* In4PAs2Sb in Pmm2: DFT (LDA) V/N 28.3 Å³ per atom